Calculated properties

Calculations on Hf2FeN [R-3m, No. 166] with PBEsol yield a volume per atom of 14 Å3/atom.

With BLYP, we obtain for Hf2S [P63/mmc] (+0.75% shear strain between [0001] and [11-20]) a density of states within about 0.2 eV of the Fermi energy of 0.463 states/eV per atom.

Calculations on AuGaSe2 [C2/m, No. 12] (cell parameters taken from AuAlSe2) with HSE06 yield a calculated electronic band gap of 0.9 eV.

With HSE06, we obtain for nickel carbodiimide [Cmcm, No. 63] a net magnetization of 0.0 μ_B/atom.

Calculations on La2HfRh4Ge3 [P-4m2] (-1% biaxial strain in the (100) plane) with MACE-MPA-0 (machine-learned potential) yield a volume per atom of 19 Å3/atom.

Calculations on ScHI2 [R3m, No. 160] ([1-100]–[0001] shear strain: +3%) with M11-L (remark: doubtful) yield an average electron effective mass of 1.49 m_0.

With SevenNet-0 (machine-learned potential), we obtain for mercury tetraborate [Cmcm, No. 63] a bulk modulus B of 187 GPa.

With PBEsol, we obtain for CdPb4S3Se2 [I4/mmm] a softest optical mode frequency at q = 0 (negative if unstable) of -75.69 1/cm.

Calculations on ordered RhAl0.625Ga0.375 [P1, No. 1] (50% unlike-species pairs, P1 ordering) with r2SCAN yield a ΔE relative to the P1 ordered structure (58% unlike pairs) of -0.739 meV per atom.

Calculations on Rb2LaReN4 [I-4, No. 82] (cell parameters taken from K2LaReN4) with r2SCAN yield a calculated direct gap E_g,dir of 2.347 eV.

Calculations on In3GaAl3P7 [R3m, No. 160] with PET-OMAD-S+D3(BJ) (machine-learned potential) (remark: without LO-TO splitting) yield an ω_max(Γ) of 460 1/cm.

With optB88-vdW, we obtain for Hf3Ga2 [P4/mbm, No. 127] (+3% biaxial strain in (001), no Poisson relaxation) a density of states within about 0.2 eV of the Fermi energy of 1.121 states/eV per atom.

With B1WC, we obtain for C14H16Cl2N2O6 [P-1, No. 2] (at p = 2 GPa) a calculated electronic band gap of 2.5 eV.

Calculations on CdSb2 [P-3m1, No. 164] with r2SCAN yield a bulk modulus B of 44 GPa.

With r2SCAN, we obtain for YLuMg2P2O2 [P2/m, No. 10] a theoretical density of 4.873 g cm⁻³, an average nearest-neighbor distance of 2.315 Å, a unit cell dimension a of 6.904 Å, a b lattice parameter of 3.986 Å, a unit-cell parameter c of 10.32 Å and a β angle of the conventional unit cell of 102.9 deg.

With BEEF-vdW, we obtain for Co4Ni [Immm] a net magnetization of 1.5 μ_B/atom.

With HSE06+BSE, we obtain for AgAsF4 [P4/mmm, No. 123] an E_b^exc of the direct-exciton ground state of 0.650 eV, a reflectance (589 nm) of 10.84 % and a refractive index at 589 nm of 1.982.

Calculations on CsInSe2 [C2/c, No. 15] with PBEsol yield a heat of formation of -0.9 eV atom⁻¹.

Calculations on Mn5Ga [Cmmm, No. 65] (+1% equibiaxial strain in (001)) with PBEsol yield a first-shell Ga bond distance (max.) of 2.978 Å and an ε_⊥ (normal to the (001) plane) of -0.831 %.

Calculations on ordered ZnS0.5Se0.5 [R3m, No. 160] (at p = 4.5 GPa) with r2SCAN yield an average electron effective mass of 0.18 m_0.

Calculations on C20H10N2 [P-1, No. 2] (at p = 4.5 GPa) with PBEsol+D3 yield an average electron effective mass of 2.17 m_0.

Calculations on FePTe4 [C2/m, No. 12] with rev-vdW-DF2 yield a volume per atom of 25 Å3/atom.

With r2SCAN, we obtain for Sc2CoNiZn2 [C2/m] a density of states within about 0.4 eV of the Fermi energy of 0.701 states/eV per atom and a configurational energy (Pmma ordering taken as zero) of -6.489 meV per atom.

With HSE06+D3, we obtain for C8H8O2Te2 [P-1] a volume per atom of 12 Å3/atom.

Calculations on Pb4SSe2Te [I-42m, No. 121] with PBEsol (remark: doubtful) yield a directionally averaged hole effective mass (harmonic mean) of 0.533 m_0.

With SevenNet-0 (machine-learned potential), we obtain for ScPb2TaO6 [P4/mbm] (-3% uniaxial strain along [100]) a volume per atom of 14 Å3/atom.

Calculations on NiAuCu2In8 [I4/mmm, No. 139] with MS-PBEl yield a volume per atom of 21 Å3/atom.

With r2SCAN+D3(BJ)-ATM, we obtain for CaCuAsF [P4/nmm, No. 129] (cell parameters taken from SrCuAsF) a density of states within about 0.2 eV of the Fermi energy of 0.407 states/eV per atom.

With OFR2, we obtain for Au6InSb [I4/mmm, No. 139] a volume per atom of 19 Å3/atom.

Calculations on CaZnO2 [Pmmn, No. 59] with PBEsol yield an average electron effective mass of 0.31 m_0.

Calculations on Cd4TaNbO9 [P3c1] with r2SCAN yield a theoretical density of 7.320 g cm⁻³, an average nearest-neighbor distance of 2.037 Å, a unit cell dimension a of 5.573 Å, a unit-cell parameter c of 14.63 Å and an average distance from the Cd site to its 6 nearest neighbors of 2.336 Å.

Calculations on ZrWGe [P4/nmm, No. 129] with MACE-MPA-0 (machine-learned potential) yield a heat of formation of -0.5 eV atom⁻¹.